DFT results

[RPBE//r²SCAN+rVV10] hydroxylated monoclinic ZrO2(-111), with 4.5 bridging OH per nm², reaction O-AlEt2* + H2O → O-AlEt(OH)* + C2H6 (co-reactant's ligand exchange; following O-H* + AlEt3 → O-AlEt2* + C2H6; the grafted Al is bonded to two O of the surface), 1.33 nm² cell (remark: not checked against measurements; other bonds change too): reaction energy (from the separated reactants to the separated products) = -2.20 eV, reaction energy (from the separated reactants to the adsorbed products, before desorption) = -1.97 eV, desorption energy of the gaseous product = -0.23 eV
[optB88-vdW//rev-vdW-DF2] HCHO* → CH2* + O* on Ru(0001) precovered with 5.9 CH3/nm², cell cross-section 1.02 nm^2 (remark: not checked against measurements): reaction energy (each species adsorbed separately) = -0.87 eV
[rev-vdW-DF2 on r²SCAN+rVV10 geometries] fluorosilicate glass (SiOF) with 7% F (modelled as Si36F8O68), reaction Si-F + H2S → Si-SH + HF of one molecule with one Si-F bond, at one 1.58 Å bond picked as typical, with the attacked Si bonded to F at 1.58, O at 1.61, O at 1.61 and O at 1.61 Å, and the leaving F to 1 Si (remark: the same calculation in r2SCAN+rVV10 missed its lab check on reaction energies; the glass is a bond-switching model): reaction energy (from the free gas and the empty glass, with the by-product removed to the gas, negative if favourable) = 0.90 eV
[r²SCAN+rVV10//rev-vdW-DF2] the reaction CH3CH2I* → CH3CHI* + H* on Ir(111) precovered with 3.1 acac per nm², 1.61 nm² cell, acac: acetylacetonate (remark: not checked against measurements; the layer rearranges into a higher form than its reference, and a lower one may exist; the layer rearranges into a lower form than its reference; the layer has a lower arrangement that the search missed; the search may have missed a lower arrangement of the layer): reaction energy (each species adsorbed separately) = 0.41 eV
[RPBE//rev-vdW-DF2] reaction SiH2I2* → SiHI2* + H* on Si-terminated tetragonal MoSi2(112) precovered with 2.4 (CH3)3CN per nm², cell cross-section 1.65 nm^2 (remark: not checked against measurements): reaction energy (each species adsorbed separately) = 0.07 eV
[HSE06-D3(BJ)//r²SCAN+rVV10] H-terminated 4H-SiC(0001) (one H per surface Si atom), etch step (*C)SiF3 + HF(g) + H2O(g) → *CH + H2O(g) + SiF4(g) (HF breaking the last Si-C back bond, with H2O as the proton's relay; once the site has reacted with 2 HF), supercell cross-section 0.98 nm² (remark: not checked against measurements; may include the relief of strain in an etched pit; on the hexagonally stacked one of this polytype's two terraces): reaction energy (from the separated reactants to the separated products) = -2.88 eV, reaction energy (from the separated reactants to the adsorbed products, before desorption) = -3.55 eV, desorption energy of both gaseous products = 0.66 eV
[optB88-vdW//rev-vdW-DF2] Ru(CH3)Cl3* → RuCl3* + CH3* on Al/Ru-terminated RuAl(110) (remark: this method puts whole depositions too far uphill): reaction energy (each species adsorbed separately) = 0.52 eV
[rev-vdW-DF2] surface dissociation step CH3CNCH3* + * → CH3CNCH2* + H* on Co/Si-terminated CoSi2(110) (remark: not checked against measurements): reaction energy (each species adsorbed separately) = 0.40 eV